Calculated properties

crystal & symmetry & case & functional & remark & result \\
\hline
tetragonal NbRuPt2 & P4/mmm & cobalt-for-ruthenium substitution (Co_Ru), 1-in-8 replacement & PBEsol & - & DOS near EF (about ±0.4 eV) 0.584 states/eV per atom; spin polarisation of the electronic states near the Fermi level -3.01 %; total spin magnetic moment of the cell 0.701 μB; largest on-site spin moment 0.642 μB \\
triclinic Hf4SSe4Te3 & P1 & zirconium-for-hafnium substitution (Zr_Hf) (next to 2 Se and 4 Te), 1-in-8 replacement & rVV10 & doubtful: it relaxed to a cell whose proportions differ from the given one's by over 8% & DOS near EF (about ±0.4 eV) 0.228 states/eV per atom \\
cubic Ba3MgO & Pm-3m & neutral magnesium vacancy (V_Mg), 40 atoms/cell & BLYP & - & DOS near EF (about ±0.4 eV) 0.872 states/eV per atom \\
rhombohedral Mg2Ni3B & R-3m & neutral nickel vacancy (V_Ni), 24 atoms/cell & LDA & - & DOS near EF (about ±0.4 eV) 0.520 states/eV per atom \\
tetragonal HfZrAg & P4/nmm & neutral zirconium vacancy (V_Zr), 24 atoms/cell & PBEsol & - & DOS near EF (about ±0.4 eV) 0.957 states/eV per atom \\
tetragonal GdNi2O4 & I41/a & neutral oxygen vacancy (V_O), 28 atoms/cell & HSE06 & doubtful: the cells may be in different spin or electronic states, so their differences needn't come from the stated change & DOS near EF (about ±0.4 eV) 0.002 states/eV per atom \\
trigonal HfZr2TiN4 & P3m1 & neutral hafnium-on-titanium antisite defect (Hf_Ti), 32 atoms/cell & HSE06 & - & DOS near EF (about ±0.4 eV) 0.217 states/eV per atom \\
tetragonal UNi2Ge2 & I4/mmm & lanthanum-for-uranium substitution (La_U), 1-in-6 replacement & r2SCAN & - & DOS near EF (about ±0.4 eV) 0.721 states/eV per atom; spin polarisation of the electronic states near the Fermi level 2.99 %; total spin magnetic moment of the cell 1.783 μB; largest on-site spin moment 2.291 μB \\